orthorhombic nickel monosilicide (NiSi) [Pnma, #62], freestanding 3 nm thick membrane with (010) surface orientation, made, 18 atomic planes, ordered array of 3.5 N adatoms per nm² on the upper surface, at 300 K, current flow in the [100] direction, resolved by projecting onto atom-centered spheres; r2SCAN meta-GGA; share of the ballistic conductance (layer 6 from the top, Ni/Si): 5.7 %; share of the ballistic conductance (layer 7 from the top, Ni/Si): 5.7 %; share of the ballistic conductance (layer 8 from the top, Ni/Si): 5.6 %; share of the ballistic conductance (layer 9 from the top, Ni/Si): 5.6 %; share of the ballistic conductance (layer 10 from the top, Ni/Si): 5.6 %; share of the ballistic conductance (layer 11 from the top, Ni/Si): 5.7 %
the gas-phase protolysis Ru(acac)3 + HCl → Ru(acac)2Cl + Hacac, Hacac: acetylacetone (enol), acac: acetylacetonate; ωB97M-V//ωB97X-D3(BJ); Eckart tunneling factor at the highest transition state (100 °C): 1; Eckart tunneling factor at the highest transition state (200 °C): 1; Eckart tunneling factor at the highest transition state (300 °C): 1; Eckart tunneling factor at the highest transition state (400 °C): 1
S diffusion along the coincidence interface of Cu(111) with Al-terminated wurtzite AlN(0001), 13:9 heterointerface supercell, azimuthal angle 13.9°, misfit strain of -2.2% and -2.2% accommodated in AlN; DFT (PBEsol) (remark: the same calculation in r2SCAN missed its lab check; an idealized interface); migration barrier of the pair of substitutional S and a vacancy on Cu sites (along [-101]): 1.27 eV; migration barrier of the pair of substitutional S and a vacancy on Cu sites (along [1-21]): 1.27 eV; migration barrier of the S interstitial or interstitialcy (along [-101]): 0.58 eV; migration barrier of the S interstitial or interstitialcy (along [1-21]): 0.58 eV
orthorhombic dimolybdenum carbide (Mo2C) [Pbcn, #60], interstitial boron (B_i) diffusion; PBEsol on rescaled r2SCAN geometries (remark: not checked against measurements); migration barrier for diffusion within the (010) plane (without zero-point energy): 2.63 eV; migration barrier for diffusion within the (010) plane (with zero-point energy from r2SCAN): 2.62 eV
diffusion of the interstitial N along the coincidence interface of B20 CoSi(001) with Ti-terminated TiN(111), 6:15 heterointerface supercell, azimuthal angle 0°, misfit strain of 1.5% and -2.4% accommodated in TiN; DFT (PBEsol) (remark: the same calculation in r2SCAN missed its lab check; an idealized interface; not relaxed in its magnetic state; the interface was relaxed in a higher electronic state); segregation energy from the same defect in bulk CoSi (negative if bound): -3.71 eV
non-crystalline InGaZnO4 carrying 6.9 OH per nm² of surface, C atom (bonded to 3 H and C; one of 2 alike) of intact adsorbed iPrOH, adsorbed at a surface density of 0.86 × 10¹⁴ per cm²; HSE06 ΔSCF on r2SCAN+rVV10 geometries (remark: not checked against measurements; one small patch, and a learned potential made the glass; the surface is metastable, as it has a lower form); core-level C 1s binding-energy shift (relative to C bonded to 3 H and C in gaseous iPrOH, a mean over 2 such atoms): -0.43 eV
H interstitial near the HfO2/GaN(0001) interface, 1.1 Å into the amorphous HfO2 from interface 1, the Ga face, (0001), of GaN against HfO2, bonded to 1 O at charge +1, bonded to 1 Ga + 1 Hf at charge -1, Fermi level at the VBM of GaN, against H2 molecules; HISS (remark: one site in one model; not checked against measurements); formation energy (charge +1): -3.51 eV
reaction Ir(EtCp)(chd)* + O* → Ir(EtCp)* + cyclo[CH(O)CHCH2CH2CHCH]* on Ir(100), chd: 1,3-cyclohexadiene; rev-vdW-DF2 (remark: this method puts whole depositions too far uphill; an adsorbed state has a lower form, perhaps behind a barrier); reaction energy (each species adsorbed separately): -3.79 eV
gallium phosphide (GaP), O_P-Mg_Ga associate, global-minimum configuration found for each charge state; r2SCAN meta-GGA (remark: not checked against measurements); lowest principal value of the elastic dipole (positive if it expands the crystal) (charge 0): -7.6 eV; middle principal value of the elastic dipole (positive if it expands the crystal) (charge 0): -7.6 eV; highest principal value of the elastic dipole (positive if it expands the crystal) (charge 0): -5.8 eV
elementary step SiH2I2* → SiHI2* + H* on the Si termination of NbSi2(10-12) at 5.2 nm⁻² I precoverage, in-plane cell area 1.53 nm²; r2SCAN+rVV10//rev-vdW-DF2 (remark: the same calculation in rev-vdW-DF2 missed its lab check on clean surfaces' barriers; the surface itself rearranges; any barrier to entering the layer is left out); energy of the transition state relative to the gas-phase reactant: 0.04 eV
surface reaction CH3C_ads → CH2C_ads + H_ads on single-crystal Rh(100); r2SCAN+rVV10//rev-vdW-DF2 (remark: not checked against measurements); reaction energy (each species adsorbed separately): 0.06 eV
tetragonal dimolybdenum nitride (Mo2N) [I4_1/amd, #141], interstitial osmium (Os_i) diffusion; PBEsol on r2SCAN geometries (remark: not checked against measurements; the host's order may not be its lowest; the perfect host can distort, which makes this less sure; a lower, disordered structure isn't counted); migration barrier (in all three dimensions): 1.05 eV; solution energy at the highest saddle (against bulk Os): 7.54 eV